First-principles data

| Formula | Space group | Case | Method | Remark | Substitution energy [eV] |
|---|---|---|---|---|---|
| Ge8SSe5Te2 | Pm | germanium-site antimony (site 6 of 8), on 1 of 16 sublattice sites | SCAN | doubtful: it includes the strain energy of another functional's geometry | 0.76 |
| Cu2ZrTe3 | C2/m | tellurium-site phosphorus (next to 2 Cu and 2 Zr), on 1 of 12 sublattice sites | N12 | doubtful: it includes the strain energy of another functional's geometry | 0.62 |
| TaTe4 | C2/c | tantalum-site rhodium, on 1 of 6 sublattice sites | PET-OMat-S (machine-learned potential) | - | 1.66 |
| Nb5Te4 | I4/m | niobium-site magnesium (7-fold site), on 1 of 15 sublattice sites | r2SCAN | - | -0.77 |
| SnGe6Si | I-4 | germanium-site aluminum (site 2 of 3), on 1 of 24 sublattice sites | LDA | doubtful: it includes the strain energy of another functional's geometry | 0.33 |
| MgLa2GeO6 | R-3 | Ir substituting for Mg, 1 in 4 | AM05 | doubtful: it includes the strain energy of another functional's geometry | 7.81 |
| InGa5PAs5 | P2 | gallium-site cadmium (site 2 of 3), on 1 of 10 sublattice sites | PBEsol | - | 1.02 |
| stannite Cu2CdSnSe4 | I-42m | P substituting for Se, 1 in 16 | HSE06 | doubtful: it includes the strain energy of another functional's geometry | 1.61 |
| Au2InAl3 | P-4m2 | indium-site germanium, on 1 of 4 sublattice sites | vdW-DF3-opt2 | - | 0.30 |
| delafossite AgAlO2 | R-3m | silver-site zinc, on 1 of 7 sublattice sites | PBEsol | - | -0.01 |
| Hg4Zn3Se2Te5 | Cm | mercury-site gallium (site 3 of 4), on 1 of 12 sublattice sites | PBEsol | - | -0.15 |
| ZrSiO4 | I41/amd | oxygen-site selenium, on 1 of 32 sublattice sites | PBEsol | doubtful: the cell isn't fully relaxed | 6.67 |
| ScHfRhZn | P4mm | zinc-site lithium, on 1 of 8 sublattice sites | HSE06 | doubtful: the cells may differ in a second way, such as a distortion that only some of them made, so their differences needn't come from the stated change | 0.86 |
| Ba2ZnO3 | C2/c | barium-site scandium (site 2 of 2), on 1 of 8 sublattice sites | rVV10 | doubtful: it includes the strain energy of another functional's geometry | 0.51 |
| Hf4SSe3Te4 | Pm | hafnium-site lutetium (site 3 of 4), on 1 of 8 sublattice sites | rVV10 | - | -0.57 |
| Pb5Sn2Se2Te5 | Cm | Li substituting for Pb (site 2 of 5), 1 in 15 | r2SCAN | - | -0.49 |
| B27-TiB | - | boron-site oxygen, on 1 of 16 sublattice sites | SevenNet-l3i5 (machine-learned potential) | - | -1.85 |
| α-P3N5 | C2/c | S substituting for N (site 3 of 3), 1 in 30 | r2SCAN | doubtful: two programs disagree under PBEsol | 4.22 |
| CaLa3Ti4O12 | Pm | oxygen-site sulfur (site 7 of 8), on 1 of 24 sublattice sites | r2SCAN | - | 4.59 |
| CuMn2Sn2 | P2/c | tin-site antimony (6-fold site), on 1 of 12 sublattice sites | PET-OMat-S (machine-learned potential) | - | -0.03 |
| Hf2CrMn3 | R-3m | manganese-site iron, on 1 of 12 sublattice sites | r2SCAN | doubtful | 0.05 |
| Au3Cu | Pm-3m | Mo substituting for Au, 1 in 24 | HSE06 | doubtful: it includes the strain energy of another functional's geometry | 1.52 |
| Pd5Zn6 | C2/m | palladium-site nickel (site 3 of 3), on 1 of 15 sublattice sites | HSE06 | - | 1.10 |
| SrPtH4 | Immm | Ag substituting for Pt, 1 in 6 | PBEsol | - | 2.93 |
| kesterite Cu2ZnGeTe4 | - | copper-site vanadium (site 2 of 2), on 1 of 8 sublattice sites | r2SCAN | - | 0.56 |
| SrCuBi | P4/nmm | strontium-site lanthanum, on 1 of 8 sublattice sites | r2SCAN | - | -0.10 |
| La3SnO | R-3m | oxygen-site chlorine, on 1 of 7 sublattice sites | MACE-MPA-0 (machine-learned potential) | - | 4.03 |
| HfTaN2 | P-3m1 | Sn substituting for Hf, 1 in 9 | AM05 | doubtful: it includes the strain energy of another functional's geometry | 4.33 |
| wadsleyite (Mg2SiO4) | - | silicon-site bismuth, on 1 of 4 sublattice sites | PBEsol | - | 7.04 |
| zircon-type ScVO4 | I41/amd | vanadium-site zinc, on 1 of 6 sublattice sites | HSE06 | doubtful: it includes the strain energy of another functional's geometry | 11.38 |
| Y2PtPd3In2 | P3m1 | indium-site cadmium (next to 6 Pd), on 1 of 8 sublattice sites | PBEsol | - | 0.47 |
| RaCa2Sb2 | P-3m1 | antimony-site tellurium, on 1 of 12 sublattice sites | HSE06 | doubtful: it includes the strain energy of another functional's geometry | -0.33 |